Calculated properties

* Cu<sub>2</sub>Mg<sub>3</sub>Ca<sub>4</sub> (C2/m, monoclinic): DFT (r2SCAN) unscreened plasma energy of free electrons 4.01 eV, least unscreened plasma energy over polarisations 3.35 eV, lowest plasmon 9.70 eV, plasmonic quality −ε1/ε2 at 633 nm 1.6, sunlight absorbed by an opaque piece 24 %, daylight through a 10 nm film 50 %
* PdRhIrS₄ (Imma): DFT (r2SCAN) unscreened plasma energy of free electrons 2.48 eV, least unscreened plasma energy over polarisations 2.35 eV, lowest plasmon 21.70 eV, sunlight absorbed by an opaque piece 57 %, daylight through a 10 nm film 33 %, width of hyperbolic range 0.00 eV
* Zn<sub>6</sub>Ru<sub>2</sub>Ge (C2/m, monoclinic): DFT (r2SCAN) unscreened plasma energy of free electrons 4.37 eV, least unscreened plasma energy over polarisations 2.75 eV, lowest plasmon 15.69 eV, sunlight absorbed by an opaque piece 44 %, daylight through a 10 nm film 23 %, width of hyperbolic range 0.00 eV
* Ca2IrAu (P4/mmm): DFT (r2SCAN) unscreened plasma energy of free electrons 4.54 eV, lowest plasmon 11.37 eV, plasmonic quality −ε1/ε2 at 633 nm 0.75, sunlight absorbed by an opaque piece 36 %, daylight through a 10 nm film 33 %, width of hyperbolic range 0.00 eV
* PdRhLaAs<sub>2</sub> (P4/nmm, tetragonal): DFT (r2SCAN) unscreened plasma energy of free electrons 4.09 eV, least unscreened plasma energy over polarisations 2.71 eV, lowest plasmon 15.73 eV, plasmonic quality −ε1/ε2 at 633 nm 0.04, sunlight absorbed by an opaque piece 47 %, daylight through a 10 nm film 43 %
* Mg2Pt5B (I4mm): DFT (r2SCAN) unscreened plasma energy of free electrons 4.25 eV, least unscreened plasma energy over polarisations 3.87 eV, plasmonic quality −ε1/ε2 at 633 nm 0.11, sunlight absorbed by an opaque piece 39 %, daylight through a 10 nm film 21 %, width of hyperbolic range 0.00 eV
* IrFeMnV (F-43m, cubic): DFT (r2SCAN) unscreened plasma energy of free electrons 2.93 eV, lowest plasmon 14.51 eV, plasmonic quality −ε1/ε2 at 633 nm 0.14, sunlight absorbed by an opaque piece 35 %, daylight through a 10 nm film 13 %, mean interband ε2 from 800 to 2500 nm 61
* Ta2WRh9 (P4/mmm): DFT (r2SCAN) unscreened plasma energy of free electrons 5.23 eV, least unscreened plasma energy over polarisations 4.98 eV, lowest plasmon 10.01 eV, sunlight absorbed by an opaque piece 37 %, daylight through a 10 nm film 8 %, width of hyperbolic range 0.00 eV